crystal	symmetry	system	method	result	experiment
hexagonal barium dihydride	-	-	r2SCAN	crystallographic density Dx 4.52 g/cm³; energy above the lowest-energy combination of other phases 20 meV atom⁻¹; E_coh 2.85 eV per atom	BaH2 (distorted PbCl2 type, Pnma): density 4.15 g/cm³
Cu3Fe4ThO12	Im-3	-	r2SCAN+U	average volume per atom 10 Å3/atom	-
lacunar spinel GaNb4Se8	-	-	PBE	formation enthalpy -0.8 eV per atom	-
LaYCo10	P6/mmm	-	r2SCAN	formation enthalpy 0.0 eV per atom	-
ilmenite-type zinc tin trioxide	-	-	r2SCAN	net spin moment 0.0 μB/atom	-
Na2ZrBr6	P-31m	-	r2SCAN	crystallographic density Dx 3.75 g/cm³; energy above the lowest-energy combination of other phases 35 meV atom⁻¹; E_coh 3.44 eV per atom	-
YAu2Sn	Fm-3m	-	r2SCAN	crystallographic density Dx 11.65 g/cm³; E_coh 4.26 eV per atom; DOS at EF 0.31 per eV per atom	-
UTiO4	C2/c	-	r2SCAN	formation enthalpy -3.5 eV per atom	-
AlAcCl6	P21/m	-	r2SCAN+rVV10	calculated band gap 5.5 eV	-
LiSr2Fe2N3	C2/c	-	r2SCAN	maximum magnetic moment on an individual atom 2.44 μB; saturation magnetic polarisation Js 0.00 T; energy of the lowest non-ferromagnetic order relative to the ferromagnetic state -423 meV per magnetic atom	-
RbVP2S7	C2	-	r2SCAN	calculated band gap 0.9 eV	-
SnICl	Pmn21	-	HSE06	calculated smallest direct band-gap energy Eg,dir 3.15 eV	-
NaReO3	P21/c	-	r2SCAN	crystallographic density Dx 7.81 g/cm³; energy above the lowest-energy combination of other phases 51 meV atom⁻¹; E_coh 5.25 eV per atom; DOS at EF 0.28 per eV per atom	-
BaCa6Cu	Cmcm	-	PBE	formation enthalpy 0.0 eV per atom	-
LaAuO3	Pbcm	gap: HSE06	the Bethe-Salpeter equation (on r2SCAN's bands)	lowest singlet exciton binding energy from the Bethe–Salpeter equation 1.064 eV; energy of the first bright exciton relative to the lowest singlet exciton 728 meV; total oscillator strength of the lowest bright exciton 0.21 per nm³; oscillator strength f of the lowest-energy bright exciton, maximized over light polarization 0.6 per nm³; singlet–triplet energy gap ΔEST 286.3 meV	-
LiBiPoI2	R3m	-	optB86b-vdW	formation enthalpy -0.7 eV per atom	-
NaGdO2	I4_1/amd	-	r2SCAN	formation enthalpy -3.0 eV per atom	-
Co2WGa	Fm-3m	-	r2SCAN	crystallographic density Dx 12.24 g/cm³; energy above the lowest-energy combination of other phases 74 meV atom⁻¹; E_coh 5.09 eV per atom; DOS at EF 0.43 per eV per atom	-
Y2CoGa8	P4/mmm	-	r2SCAN	formation enthalpy -0.5 eV per atom	-
Ni6Ge2P	P-62m	-	r2SCAN	average volume per atom 11 Å3/atom	-
Na3Fe2S4	Cm	-	r2SCAN+rVV10	net spin moment 0.0 μB/atom	-
NpPdAuGe2	I-4m2	-	PBE	net spin moment 0.0 μB/atom	-
Gd6Ni2Sn	Immm	-	r2SCAN	maximum magnetic moment on an individual atom 7.30 μB; saturation magnetic polarisation Js 2.30 T; abs(P(EF)) 36 %; energy of the lowest non-ferromagnetic order relative to the ferromagnetic state 16 meV per magnetic atom	-
CsLi3Cd2Se4	I-4m2	-	HSE06	calculated smallest direct band-gap energy Eg,dir 2.66 eV	-